FeNi (Pm-3m); DFT-PBEsol (remark: doubtful: the cell and its end members may not have kept one structure); ΔE_mix vs. Im-3m Fe and Im-3m Ni 56.88 meV atom⁻¹